Calculated properties

With DFT (LDA), we obtain for CdHfO3 in its perovskite form (SG R3c, relaxed to stress = 0, a_pc ≤ b_pc ≤ c_pc, 1 domain, 0 K, const. strain) (remark: not checked against measurements) an ε_a(0) of 23.7, a b-axis static dielectric constant of 23.7 and a static relative permittivity along the c axis of 23.7. Calculations on TiO2 (rutile) ((111) epi film, 25% of full strain to RhO2, SG C2/m, ideal rutile axes a ≤ b, single domain, 0 K, const. strain) with r2SCAN+rVV10 with its own Born charges and ε∞ (remark: this method missed its lab check; its symmetry isn't settled; undoped rutile TiO2 comes out much too soft) yield an ε_a(0) of 230, a b-axis static dielectric constant of 230 and a static relative permittivity along the c axis of 380. With r2SCAN+rVV10 with PBEsol's Born charges and ε∞, we obtain for Ruddlesden-Popper Ca3Hf2O7 (stress-free, space group Cmc21, the ideal Ruddlesden-Popper cell's axes a ≤ b, single domain at 0 K and fixed strain) (remark: not checked against measurements) an ε_a(0) of 21.0, a b-axis static dielectric constant of 21.0 and a static relative permittivity along the c axis of 18.0. With r2SCAN+rVV10 with its own Born charges and ε∞, we obtain for rutile TiO2 codoped with 1 Gd_Ti and 1 F_O per 8 f.u. (minimum-energy configuration among those tried, relaxed to σ = 0, SG P1, ideal rutile axes a ≤ b, one domain, 0 K, constant strain) (remark: this method missed its lab check; the cell is polar, so this may be a frozen ferroelectric's response; undoped rutile TiO2 comes out much too soft) an ε_a(0) of 53.4, a b-axis static dielectric constant of 64.9 and a static relative permittivity along the c axis of 62.5. Calculations on RP Ba3Sn2O7 (stress-free, space group I4/mmm, the ideal Ruddlesden-Popper cell's axes a ≤ b, single domain at 0 K and fixed strain) with r2SCAN+rVV10 with PBEsol's Born charges and ε∞ yield an ε_a(0) of 18.6, a b-axis static dielectric constant of 18.6 and a static relative permittivity along the c axis of 14.1. With r2SCAN+rVV10 with its own Born charges and ε∞, we obtain for perovskite GdScO3 (stress-free, space group Pnma, pseudocubic axes a ≤ b ≤ c, single domain at 0 K and fixed strain) an ε_a(0) of 26.3, a b-axis static dielectric constant of 22.3 and a static relative permittivity along the c axis of 22.3. With DFT (LDA), we obtain for rocksalt BeO (stress-free, space group Fm-3m, pseudocubic axes a ≤ b ≤ c, single domain at 0 K and fixed strain) (remark: this method missed its lab check; the rock-salt cell is probably only metastable; the soft mode is very sensitive to the pseudopotentials) an ε_a(0) of 232, a b-axis static dielectric constant of 232 and a static relative permittivity along the c axis of 232. With r2SCAN+rVV10 with PBEsol's Born charges and ε∞, we obtain for RP Sr3Ti2O7 (stress-free, space group I4/mmm, the ideal Ruddlesden-Popper cell's axes a ≤ b, single domain at 0 K and fixed strain) (remark: this method missed its lab check) an ε_a(0) of 138, a b-axis static dielectric constant of 138 and a static relative permittivity along the c axis of 27.9. Calculations on RP Ba4Zr3O10 (stress-free, space group I4/mmm, the ideal Ruddlesden-Popper cell's axes a ≤ b, single domain at 0 K and fixed strain) with r2SCAN+rVV10 with PBEsol's Born charges and ε∞ yield an ε_a(0) of 44.7, a b-axis static dielectric constant of 44.7 and a static relative permittivity along the c axis of 27.5. Calculations on perovskite GdAlO3 (stress-free, space group Pnma, pseudocubic axes a ≤ b ≤ c, single domain at 0 K and fixed strain) with DFT (LDA) yield an ε_a(0) of 16.0, a b-axis static dielectric constant of 17.0 and a static relative permittivity along the c axis of 17.0. With DFT-PBEsol, we obtain for perovskite PrScO3 (stress-free, space group Pnma, pseudocubic axes a ≤ b ≤ c, single domain at 0 K and fixed strain) an ε_a(0) of 25.2, a b-axis static dielectric constant of 25.4 and a static relative permittivity along the c axis of 25.4. With r2SCAN+rVV10 with PBEsol's Born charges and ε∞, we obtain for RP Sr3Sn2O7 (stress-free, space group Cmc21, the ideal Ruddlesden-Popper cell's axes a ≤ b, single domain at 0 K and fixed strain) (remark: not checked against measurements) an ε_a(0) of 17.5, a b-axis static dielectric constant of 17.5 and a static relative permittivity along the c axis of 12.5.